DFT results

We ran r2SCAN meta-GGA on Nb<sub>4</sub>CoNi<sub>7</sub> (space group P-3m1, No. 164) and found that its electronic DOS in a window of about ±0.4 eV centered on the Fermi energy is 1.324 states/eV per atom. We ran MACE-MPA-0 (machine-learned potential) on ScTiCo<sub>4</sub>Ga<sub>6</sub> (space group Amm2, No. 38) and found that its compression modulus is 105 GPa. We ran r2SCAN meta-GGA on a neutral vacant F site in durangite (NaAlAsO<sub>4</sub>F) (32-atom cell) and found that its total spin magnetic moment of the cell is 1 Bohr magnetons and its maximum local spin moment is 0.061 Bohr magnetons. When a neutral vacant Bi site in Pd<sub>3</sub>AuBi<sub>2</sub>Sb<sub>6</sub> (space group R-3, No. 148) (48-atom cell) is calculated with r2SCAN meta-GGA, the electronic DOS in a window of about ±0.4 eV centered on the Fermi energy is 0.401 states/eV per atom. When the (10-10) surface of Mg2HfPt3 (space group P-3m1) (11.8 Å film) is calculated with r²SCAN+D3(BJ)-ATM, the electronic DOS in a window of about ±0.2 eV centered on the Fermi energy is 0.464 states/eV per atom. We ran HSE06+D3 on dibismuth triselenide (Bi<sub>2</sub>Se<sub>3</sub>) (space group C2/m, No. 12) and found that its computed band gap E<sub>g</sub> is 0.93 eV. Experimentally, Bi2Se3 (tetradymite, R-3m) has a band gap of 0.27 eV (298 K). We ran HSE06 hybrid DFT on the (11-20) surface of ScInS2 (space group R-3m) (5.5 Å film) and found that its mean nearest-neighbour (NN) spacing is 2.640 angstrom, its film thickness (nucleus to nucleus) is 4.235 angstrom and its shortest nearest-neighbor distance is 2.420 angstrom. We ran r²SCAN+rVV10 on an Au-on-Fe substitution in Cs<sub>4</sub>FeO<sub>3</sub> (space group P-1, No. 2) (1 in 4) and found that its total spin magnetic moment of the cell is 11 Bohr magnetons and its maximum local spin moment is 3.295 Bohr magnetons. We ran HSE06 hybrid DFT on the (001) surface of HfCoSi2 (space group Cmcm) (7.8 Å film) (remark: doubtful: it includes the strain energy of another functional's geometry) and found that its surface energy σ is 1.75 J/m^2. When FeMnCo<sub>2</sub>Ni<sub>8</sub> (space group P-31m, No. 162) is calculated with MEAM (force field), the volume per atom is 11.2 A^3/atom. When the (0001) trigonal Na<sub>3</sub>InCl<sub>6</sub> surface (6.2 Å film) is calculated with HSE06 hybrid DFT, the surface energy σ is 0.15 J/m^2. We ran HSE06 hybrid DFT on a Cu-on-Pb substitution (next to 5 S and 1 Se) in Pb<sub>7</sub>SnS<sub>6</sub>Se<sub>2</sub> (space group P-1, No. 2) (1 in 14) (remark: doubtful: the cells may differ in a second way, such as a distortion that only some of them made, so their differences needn't come from the stated change) and found that its computed largest spacing between adjacent energy levels near the Fermi level is 0.672 eV and its computed E<sub>LUMO</sub> − E<sub>HOMO</sub> is 0.000 eV. We ran DFT (PBEsol) on a Zn-on-Al substitution in TiAlN<sub>2</sub> (space group I-42d, No. 122) (1 in 8) and found that its energy of substitution is 1.50 eV. We ran vdW-DF on a (001) film of NbIr (about 10 Å thick, with Ta for the outermost Nb) and found that its electronic DOS in a window of about ±0.2 eV centered on the Fermi energy is 0.793 states/eV per atom. When CrRh<sub>5</sub> (space group Cmmm, No. 65) is calculated with PBEsol+DMFT, the maximum long-time d-shell magnetic moment in the paramagnetic phase is 1.375 Bohr magnetons, the largest instantaneous d-electron local moment is 2.537 Bohr magnetons and the quasiparticle mass enhancement is 1.734. We ran HSE06 hybrid DFT on a neutral Te-on-Se antisite (site 2 of 3) in Pb<sub>4</sub>Sn<sub>2</sub>Se<sub>3</sub>Te<sub>3</sub> (space group P1, No. 1) (24-atom cell) and found that its computed largest spacing between adjacent energy levels near the Fermi level is 0.418 eV and its computed E<sub>LUMO</sub> − E<sub>HOMO</sub> is 0.418 eV. When the (001) surface of AgNO3 (space group P21212) (10.2 Å film) is calculated with HSEsol, the EA is 3.74 eV. When the (110) MoNi<sub>2</sub>Zn surface (space group P4/mmm, No. 123) (11.1 Å film) is calculated with HSE06 hybrid DFT, the electronic DOS in a window of about ±0.2 eV centered on the Fermi energy is 0.460 states/eV per atom. When a neutral vacant O site (4-fold site) in Sr<sub>2</sub>CrTaO<sub>6</sub> (space group I4/m, No. 87) (30-atom cell) is calculated with r²SCAN+rVV10 (remark: not the ground state), the total spin magnetic moment of the cell is 9 Bohr magnetons and the maximum local spin moment is 2.821 Bohr magnetons. When a neutral vacant B site (5-fold site) in cesium octahydridotriborate (CsB<sub>3</sub>H<sub>8</sub>) (space group Cmcm, No. 63) (72-atom cell, from the pure elements) is calculated with MS0 (remark: doubtful: it includes the strain energy of another functional's geometry), the defect formation energy is 2.46 eV. When the (010) Rh<sub>5</sub>Sn surface (space group C2/m, No. 12) (5.8 Å film) is calculated with DFT (PBEsol), the surface energy σ is 2.26 J/m^2. We ran r2SCAN meta-GGA on an O-on-F substitution (site 3 of 3) in VB<sub>2</sub>F<sub>8</sub> (space group C2/m, No. 12) (12.5% O) and found that its total spin magnetic moment of the cell is 2 Bohr magnetons and its maximum local spin moment is 1.923 Bohr magnetons. We ran mBEEF on a Sc-on-Cu substitution in copper(II) metasilicate (CuSiO<sub>3</sub>) (space group Pmma, No. 51) (12.5% Sc) (remark: not the ground state) and found that its total spin magnetic moment of the cell is 6 Bohr magnetons and its maximum local spin moment is 0.703 Bohr magnetons. We ran AM05 on a neutral Cr interstitial in AuInCr<sub>4</sub>S<sub>8</sub> (space group F-43m, No. 216) (28-atom cell, from the pure elements) (remark: doubtful: it includes the strain energy of another functional's geometry) and found that its defect formation energy is 2.03 eV. When Fe<sub>16</sub>InGa (space group C2/m, No. 12) is calculated with DFT (PBEsol), the electronic DOS in a window of about ±0.4 eV centered on the Fermi energy is 1.003 states/eV per atom, the spin polarization near the Fermi level is 8.87 %, the maximum local spin moment is 2.287 Bohr magnetons and the ΔH<sub>mix</sub> relative to Fe<sub>8</sub>Ga (I4/mmm) and Fe<sub>8</sub>In (I4/mmm) is 8.096 meV atom⁻¹. We ran HSE06 hybrid DFT on a H-on-O substitution (site 1 of 6) in TaNbO<sub>5</sub> (space group C2, No. 5) (1 in 20) (remark: doubtful: the result may have an error that comes from the set-up or the analysis) and found that its maximum local spin moment is 0.412 Bohr magnetons. We ran HSE06@PBE on a sheet of Ga2SeS (space group R3m) (1 layer) and found that its computed band gap E<sub>g</sub> is 3.12 eV. When the (001) surface of YRuO3 (space group Pnma) (10.2 Å film) is calculated with DFT (PBEsol) (remark: doubtful: the cells may be in different spin or electronic states, so their differences needn't come from the stated change), the E<sub>vac</sub> − E<sub>F</sub> is 4.01 eV. When Pt substituting for Mo in MoB (space group C2/c) (1 in 14) is calculated with r2SCAN meta-GGA, the energy of substitution is 2.08 eV. When the (100) Li<sub>5</sub>CuO<sub>4</sub> surface (space group P-1, No. 2) (9.9 Å film) is calculated with HSE06 hybrid DFT, the mean nearest-neighbour (NN) spacing is 1.867 angstrom, the film thickness (nucleus to nucleus) is 8.469 angstrom and the shortest nearest-neighbor distance is 1.796 angstrom. We ran DD-PBE0 on a Te-on-Br substitution in BeCu<sub>2</sub>Br<sub>4</sub> (space group I-42m, No. 121) (1 in 20) and found that its computed largest spacing between adjacent energy levels near the Fermi level is 2.180 eV, its computed E<sub>LUMO</sub> − E<sub>HOMO</sub> is 1.854 eV, its total spin magnetic moment of the cell is 1 Bohr magnetons and its maximum local spin moment is 0.297 Bohr magnetons. We ran r²SCAN-L on YSc5C2 (space group C2/m) (remark: doubtful: it includes the strain energy of another functional's geometry) and found that its ΔH<sub>mix</sub> relative to Y<sub>3</sub>C (Immm) and Sc<sub>3</sub>C (Immm) is 20.46 meV atom⁻¹.